Computed values

Task: estimate the GGA-PBEsol result for Al$_{2}$CoZr$_{6}$ (P-62m) (+3% strain applied along the [11-20] axis).
Answer: average lateral strain -0.825 %

Q: What does GGA-PBEsol give for MnCoS2 (R-3m) (+1% uniaxial strain along [0001])?
A: The average lateral strain is -0.306 %.